Calculated properties

[r²SCAN+rVV10] fluorinated (-111) facet of m-HfO₂ (θ_F = 18.3 nm⁻²), surface F atom (bonded to 2 Hf; 0.3 Å below the adsorbate-free surface's top heavy atom; one of 2 alike) beside intact adsorbed Hf(NEtMe)4, adsorbed at a surface density of 0.76 × 10¹⁴ per cm² (remark: the surface is metastable, as it has a lower form; a bond of the surface opens): shortest F-Hf bond distance = 2.14 Å, largest bond length d(F–Hf) = 2.16 Å